crystal; symmetry; functional; result
MgCd3Sb8; C222; r2SCAN+rVV10; "mass density 5.91 g cm⁻³; energy above the lowest-energy combination of other phases 25 meV/atom; atomization energy per atom 2.43 eV per atom"
PdPtCu6; Fm-3m; DFT-r2SCAN; "mass density 11.39 g cm⁻³; energy above the lowest-energy combination of other phases -4 meV/atom; atomization energy per atom 4.28 eV per atom; electronic DOS g(EF) 0.38 per eV per atom"
Y3CO; Fddd; DFT-r2SCAN; "mass density 5.20 g cm⁻³; energy above the lowest-energy combination of other phases 23 meV/atom; atomization energy per atom 6.10 eV per atom; electronic DOS g(EF) 0.43 per eV per atom"
NaAlTe2; I4/mcm; r2SCAN+rVV10; "mass density 4.42 g cm⁻³; energy above the lowest-energy combination of other phases -5 meV/atom; atomization energy per atom 3.28 eV per atom"
Tc2Se3S; P-1; r2SCAN+rVV10; "mass density 6.38 g cm⁻³; energy above the lowest-energy combination of other phases 31 meV/atom; atomization energy per atom 4.69 eV per atom"
Y3Te2I; P-3m1; r2SCAN+rVV10; "mass density 6.06 g cm⁻³; atomization energy per atom 4.46 eV per atom; electronic DOS g(EF) 0.785 per eV per atom"
ZnInSbTe; Pca21; DFT-r2SCAN; "mass density 5.60 g cm⁻³; energy above the lowest-energy combination of other phases 33 meV/atom; atomization energy per atom 2.55 eV per atom"
KLu2CuO4; P-3m1; DFT-r2SCAN; "mass density 7.23 g cm⁻³; energy above the lowest-energy combination of other phases 28 meV/atom; atomization energy per atom 5.89 eV per atom"
CsHgGaTe3; C2/c; r2SCAN+rVV10; "mass density 5.74 g cm⁻³; energy above the lowest-energy combination of other phases 6 meV/atom; atomization energy per atom 2.64 eV per atom"
HoNbO3; P21; r2SCAN+U; "mass density 8.15 g cm⁻³; energy above the lowest-energy combination of other phases -52 meV/atom"
BiSn4PTe4; Cm; DFT-r2SCAN; "mass density 6.54 g cm⁻³; atomization energy per atom 2.96 eV per atom"
Cu2BeSiSe4; Pmn21; DFT-r2SCAN; "mass density 5.06 g cm⁻³; energy above the lowest-energy combination of other phases 25 meV/atom; atomization energy per atom 3.79 eV per atom"
BaCu2TiTe4; P3121; DFT-r2SCAN; "mass density 5.49 g cm⁻³; energy above the lowest-energy combination of other phases 101 meV/atom; atomization energy per atom 3.75 eV per atom"
InSb2; P4/mmm; r2SCAN+rVV10; "mass density 6.91 g cm⁻³; atomization energy per atom 2.70 eV per atom; electronic DOS g(EF) 0.504 per eV per atom"
LiGa6Si; R-3m; DFT-r2SCAN; "mass density 4.71 g cm⁻³; energy above the lowest-energy combination of other phases 25 meV/atom; atomization energy per atom 3.02 eV per atom"
LiCa2Ga2N2H; I4/mmm; DFT-r2SCAN; "mass density 3.63 g cm⁻³; atomization energy per atom 3.60 eV per atom; electronic DOS g(EF) 0.106 per eV per atom"